Calculated properties

A Zn atom (bonded to 4 O; 2.57 Å from the defect) at an O vacancy holding two H (charge +2; as one H on metal and a hydroxyl; the missing O was bonded to 3 In; nearest metals In at 1.8 Å, In at 2.5 Å, In at 2.7 Å, Zn at 3.3 Å and In at 3.5 Å) in amorphous phase of In-Ga-Zn-O with 3:1:1 cation stoichiometry was studied in LAK on r²SCAN geometries (remark: such values missed their lab check; a learned potential made the glass), where its ⁶⁷Zn NMR quadrupolar coupling parameter C_Q equals 20.7 MHz.
Na$_\text{i}$ in normal spinel MgAl$_{2}$O$_{4}$ was studied in DD-RSH-CAM (remark: a lower state may be missing; this method missed its lab check), where its maximum stable charge state, q$_{max}$ equals 1 e and its q$_{min}$ (lowest stable charge state) equals 0.00 e.
Within transition-state theory with Eckart tunneling on PW6B95-D3(BJ)//ωB97X-D3(BJ), the gas-phase oxidative-addition pathway from IrCl(CO)$_{3}$ + H$_{2}$ to IrH$_{2}$Cl(CO)$_{3}$ (remark: the same calculation in ωB97M-V missed its lab check on rates; may be far slower at low pressure) is found to have a common logarithm of the high-pressure limiting rate coefficient in cm³ molecule⁻¹ s⁻¹ at 100 °C of -20.8, a common logarithm of the high-pressure limiting rate coefficient in cm³ molecule⁻¹ s⁻¹ at 200 °C of -18.9, a common logarithm of the high-pressure limiting rate coefficient in cm³ molecule⁻¹ s⁻¹ at 300 °C of -17.7 and a common logarithm of the high-pressure limiting rate coefficient in cm³ molecule⁻¹ s⁻¹ at 400 °C of -16.8.
The O vacancy in Ga1 In1 O4 Zn1 in R3m, rhombohedral (ordered cell, site: O, coordination: 1 Ga + 3 In, charge: 0, defect conc.: 1E+20 cm-3) was studied in HSE06 (partly with r²SCAN force constants) + T-matrix and Boltzmann transport (remark: the same calculation in r2SCAN missed its lab check; the real, disordered material conducts heat much less well; a lower structure may have been missed; this charge state may not be the stable one), where its phonon thermal conductivity normal to the c-axis at 300 K equals 20.1 W/m·K and its lattice thermal conductivity along the c axis at 300 K equals 14.9 W/m·K.